ωB97M-V/C-PCM//B3LYP-D4 predicts that Si-Si bond cleavage in Si(SiH₃)(OH)₂-SiH₃ (a cluster model of silicon) by HF in aqueous solution (6 extra explicit H2O, [etchant] = 1 M, associative pathway) (remark: this method missed its lab check; the change with temperature is unreliable; rough, as its top isn't a saddle) has a lg(k/s⁻¹) per bond from Eyring theory at 80 °C and c(etchant) = 1 mol/L of 0.6.
DFT-r2SCAN gives an In atom (bonded to 5 O; 3.00 Å from the defect) at interstitial H (charge -1; as a hydroxyl; nearest metals Zn at 2.4 Å, Zn at 2.7 Å, In at 2.7 Å, In at 2.9 Å and In at 2.9 Å) in amorphous In-Ga-Zn oxide (In:Ga:Zn = 3:1:1) (remark: such values missed their lab check, which had only other elements; a learned potential made the glass; metals trap two of the electrons, and in HSE06 such forms are almost never as stable as charge +1; includes a lasting rearrangement of the glass) a quadrupole coupling constant C_Q of ¹¹⁵In of 296 MHz and an EFG tensor asymmetry of 0.65.
rev-vdW-DF2 predicts that an ordered monolayer of the carboxylic acid C13H23F3O2 (R-COOH → RCOO* + ½ H2, R = 12,12,12-trifluorododecyl) on bare NiAl(110) surface (molecules packed at 3.46 per nm², 2 to a cell) (remark: this kind of calculation missed its lab check; such tilts were far too large) has a mean polar angle of the tail axes w.r.t. the surface normal of 51 deg.
HSE06 (relaxed in HSE06) + transition-state theory with r2SCAN prefactors gives hydrogen interstitial defect in amorphous In-Ga-Zn oxide of metal composition In:Ga:Zn = 2:1:2 (sample #2, 161 atoms) (remark: a learned potential made the glass; the activation energy is too high, to judge by measurements) a log10 D0 (cm²/s), q = +1, 100–400 °C of -0.6.
DFT-r2SCAN predicts that an added N atom (bonded to 3 Mo at 2.08 to 2.26 Å and 2 Hf at 2.20 to 2.24 Å; 1.4 Å outside the electrode's outer plane) at N on O's site (1.4 Å outside the electrode's outer plane) in a stack of m-HfO₂(010) between Mo(110) electrodes (remark: one small model of the interface) has a net atomic charge of N from Bader analysis of the ground state of -1.61 e.
DFT-r2SCAN gives an ordered alloy with Be substituting for 1 of 16 Ru atoms in ruthenium (Ru) [P6₃/mmc, hexagonal] (modeled as electrically neutral Ru₁₅Be in a P6̄m2 cell) (remark: good to about 1 Å³) a volume change per Be atom relative to the pure host of -2.9 Å³.
r2SCAN+rVV10 gives antipolar orthorhombic Pbca Hf₀.₅Zr₀.₅O₂ with cation fractions of 12.5% yttrium and 6.25% molybdenum (fully relaxed Hf₁₃Zr₁₃Y₄Mo₂O₆₄ supercell, one special quasi-random structure) a CN_eff(Mo) of 5.8, a mean bond distance of Mo to its bonded neighbours of 1.940 Å, a CN_eff(O) of 3.3 and a mean bond distance of O to its bonded neighbours of 2.126 Å.
TASK predicts that a near-interface V_O–H defect in the Al₂O₃/Al₀.₂₅Ga₀.₇₅N(0001) stack (Ga-face (0001) Al₀.₂₅Ga₀.₇₅N/a-Al₂O₃ interface 1, 0.8 Å into the Al₂O₃) (remark: one site in one model; shallow levels aren't counted; the passivant doesn't stay bonded at the defect; a nearby site is lower; a lower state of another sort isn't counted) has an equilibrium trap charge state with the Fermi level at Ev of Al₀.₂₅Ga₀.₇₅N of 3 e and a stable charge q at the Al₀.₂₅Ga₀.₇₅N conduction-band edge Fermi level position of 1 e.
ωB97M-V/C-PCM//B3LYP-D4 gives the aqueous cleavage of the Si-N bond of Si(OH)F2-NHSiH3 (a cluster model of silicon nitride) by H3PO4 (3 further explicit waters, etchant at 1 mol/L, associative path) (remark: this method missed its lab check; ωB97M-V's Si-N barriers are far below those from measured etch rates) an overall free-energy barrier ΔG‡ (25 °C, largest climb from the reactants or any earlier minimum) of 38.7 kJ/mol and a lg(k/s⁻¹) per bond from Eyring theory at 25 °C and c(etchant) = 1 mol/L of 6.0.
r2SCAN on r2SCAN+rVV10 geometries gives an F atom (bonded to C; F-C 1.42 Å; one of 3 alike) of intact adsorbed hexafluorobutadiene on bare cubic TaN(100), distorted (coverage 0.65 per nm²) (remark: the thin slab distorts; the surface is metastable, as it has a lower form; at best metastable, as a reacted form is lower) a Bader atomic charge q(F) in the electronic ground state of -0.67 e, an atoms-in-molecules (AIM) charge on F with the core vacancy present and its charge counted of 0.01 e, a Bader electron gain ΔN of the adsorbate in response to core ionization (overestimates the transferred charge) of 0.50 and a spread of initial-state F 1s binding-energy shifts over like sites (maximum minus minimum) of 0.53 eV.
transition-state theory on r2SCAN+rVV10 predicts that the reaction Si-Si + NH3 → Si-NH2 + H-Si of one molecule with one Si-Si bond in amorphous SiO_x network with stoichiometry x = 1.75 (represented by Si₄₀O₇₀) (cleaving one typical 2.31 Å bond, attacked Si center with 3 O and 1 Si ligands, leaving Si with 3 O and 1 Si, angles to the bond at the leaving atom 104°, 112° and 113°) (remark: not checked against measurements; the glass is a bond-switching model; other bonds change too; may be several orders of magnitude too high; no tunnelling or back reaction) has a common logarithm of the rate per bond in s⁻¹ at sorption equilibrium with 1 bar of gas at 25 °C of -50.7.
DFT-r2SCAN predicts that BAs (space group F-43m) doped with 5.7×10²⁰ cm⁻³ S occupying 1.56% of the As sublattice (neutral dopants on a regular lattice, r2SCAN cell of the dopant-free crystal, SOC off) (remark: not checked against measurements) has a number of conduction-band electrons per donor of 1.
PBEsol on r2SCAN+rVV10 geometries predicts that a free-standing fluorite (Fm-3m) CeO₂(111) slab with 6 cation layers (1×2 cell with bare faces: 1 Hf substituted for Ce, 102 Å² cell, dopant layer = 2nd cation layer from the surface) (remark: not checked against measurements) has a solution energy (taking up monoclinic HfO2 and giving off fluorite CeO2) of 0.716 eV per Hf and a doping-induced change in the vacuum level difference (dopant-side surface minus opposite surface) of 0.00 eV.
r2SCAN on HSE06 geometries predicts that Cl on O's site next to Y on Zr's site in monoclinic ZrO2 [P21/c] (charge -1, spin 1/2, on the O site with 3 Zr at a mean 2.09 Å, about C1 symmetry, nucleus: O with 4 Zr at 2.12 to 2.34 Å, 2.12 Å from the atom with the most spin) (remark: in a test radical the isotropic part was over 25% off the all-electron value) has a ¹⁷O isotropic hyperfine coupling constant of -2.39 MHz and a ¹⁷O dipolar hyperfine coupling T (A∥ = a_iso + 2T) of -5.96 MHz.
r2SCAN molecular dynamics gives one impact of a neutral 35 eV Ar atom on a-SiO₂ with an areal Si-CH₃ density of 4.1 per nm² (θi = 0°, aim point 0.1 Å off the centre of the largest gap between the top atoms, impact parameters 1.83 Å to O (1.7 Å below the top) and 1.53 Å to O (2.5 Å below the top), T = 0 K, at the instant of maximum force on the projectile) (remark: the total energy wasn't well conserved; one trajectory, not a mean; a learned potential made the glass) a projectile kinetic energy of 11.67 eV.
LAK on r2SCAN geometries predicts that an In atom (bonded to 5 O and 1 H; to 6 O without the defect; 2.23 Å from the defect) at an O vacancy holding two H (charge +2; as one H on metal and a hydroxyl; the missing O was bonded to 3 In and 1 Ga; nearest metals In at 2.1 Å, In at 2.2 Å, Ga at 2.4 Å, In at 2.4 Å and Ga at 3.7 Å) in amorphous InGaZnO_x (In/Ga/Zn molar ratio 3/2/1) (remark: such values missed their lab check, which had only other elements; a learned potential made the glass) has a quadrupole coupling constant C_Q of ¹¹⁵In of 193 MHz.
DFT-r2SCAN predicts that beryllium interstitial in amorphous Ru₇₂B₂₈ (relaxed from the largest voids, site-averaged) (remark: not checked against measurements; a learned potential made the glass) has a solution energy with respect to elemental bulk Be of -0.62 eV and a saddle-point solution energy of the lowest-barrier hop vs. bulk Be of 0.63 eV.
HSE06 on r2SCAN+rVV10 geometries predicts that held-flat layered hexagonal AlN with 6.25% O substituting on the anion sublattice and 2.08% charge-compensating vacancies on the cation sublattice (clamped to the wurtzite phase's (0001) plane at 0% biaxial strain, Al47N45O3 cell) (remark: not checked against measurements) has a highest occupied level with respect to that of the wurtzite film, using the anions for alignment of 0.49 eV and an E_CBM − E_CBM(wurtzite film), aligned at the anions of 0.87 eV.
DD-r2SCAN predicts that Al-site Li in wurtzite aluminum nitride [P6₃mc, hexagonal] (total magnetic moment 3 μB for q = +1 and 2 μB for q = 0, metastable configuration at q = 0) (remark: the spin is unsure; the carrier changes its orbital on the way; such barriers missed their lab check, and real ones can be far lower) has a Marcus-theory energy barrier to hole capture, initial charge 0 of 0.01 eV.
DD-r2SCAN predicts that an In–H defect pair (In_Hf–Hᵢ) in monoclinic hafnia [P2₁/c, monoclinic] (spin magnetic moments of 1 and 0 μB in charge states +1 and 0, respectively) (remark: from an extrapolated curve; such values missed their lab check) has a Franck–Condon shift dFC in charge state +1, from the geometry of charge state 0 of 1.13 eV and a mean number of phonons emitted (Huang–Rhys factor) on relaxing in charge state +1 from the charge 0 geometry of 34.
r2SCAN + T-matrix and Boltzmann transport gives O-site S in beta-gallium(III) oxide [C2/m, monoclinic] (threefold O site, two Ga_oct neighbors, charge +2, off-center S, free-carrier scattering neglected, 1e20 cm⁻³ defects, directional average) (remark: this method missed its lab check on dopants that give free carriers; the defect's scattering is probably a little low) a phonon thermal conductivity kph at 300 K for a Casimir length of 20 nm of 5.04 W/mK, a phonon thermal conductivity kph at 300 K for a Casimir length of 100 nm of 7.82 W/mK and a phonon thermal conductivity kph at 300 K for a Casimir length of 1000 nm of 11.8 W/mK.
DD-r2SCAN gives a La–N defect pair (La_Zr–N_O) in HZO (HfZrO₄) [Pc, monoclinic] (alloy with ordered site occupancies, energetically preferred defect structure taken separately for each charge) (remark: not checked against measurements) a relaxation volume ΔV_rel of the +1 charge state, Fermi energy at the valence band edge of 17.3 Å³ and a relaxation volume in charge state +1 with the Fermi level at the conduction band minimum of 19.5 Å³.
LAK on r2SCAN geometries predicts that an O atom (bonded to 2 In and 2 Zn; 3.32 Å from the defect) at an O vacancy (charge 0; the missing O was bonded to 2 In and 2 Zn; nearest metals Zn at 1.7 Å, In at 1.8 Å, In at 2.1 Å, Zn at 2.3 Å and Zn at 3.0 Å) in amorphous In-Zn oxide (In:Zn = 1:1) (remark: such values missed their lab check; a learned potential made the glass) has a C_Q(¹⁷O) of -1.27 MHz.
RPBE//rev-vdW-DF2 gives Si(CH₃)₂(CHCH₂)* → Si(CH₃)₂* + CH₂CH* on the Al/Cu-terminated θ-CuAl₂(101) surface an intrinsic activation energy of the surface step, from the adsorbed reactant of 0.38 eV.